- Mo6CuAl [Pm-3]: DFT-PBEsol resistivity at 300 K 57.1 μΩ cm
- Ga2Al2N3P [P3m1], +1.6% uniaxial strain along [1-100]: DFT-PBEsol (remark: doubtful) resistivity at 300 K 32.1 μΩ cm
- SrPd2Ga [R-3m]: DFT-r2SCAN resistivity at 300 K 11.9 μΩ cm
- CoNiB2 [Amm2], at 12 GPa: DFT-r2SCAN resistivity at 300 K 13.0 μΩ cm
- YZrPt4Al2 [P-6m2]: DFT-PBEsol resistivity at 300 K 23.9 μΩ cm
- ordered W0.75Mo0.25 [Cmmm]: DFT-PBEsol resistivity at 300 K 5.8 μΩ cm
- YPd2As2 [P-3m1]: DFT-r2SCAN resistivity at 300 K 28.7 μΩ cm
- HfTaW [Imma]: DFT-r2SCAN resistivity at 300 K 30.8 μΩ cm